DFT results

We ran r2SCAN+rVV10 on P on the N site in triclinic C4 Co1 Hg1 N4 Se4 (P1) (1 out of 8) and found that its total spin magnetic moment of the cell is 6 μB and its maximum atom-resolved spin moment is 2.480 μB.